{"compound": "BeCuAuSiSe4", "space_group": "I-4", "method": "r2SCANh", "remark": "doubtful: the cell and its end members may not have kept one structure", "ΔE_mix vs. I-42m BeCu2SiSe4 and I-42m BeAu2SiSe4 [meV atom⁻¹]": 6.451}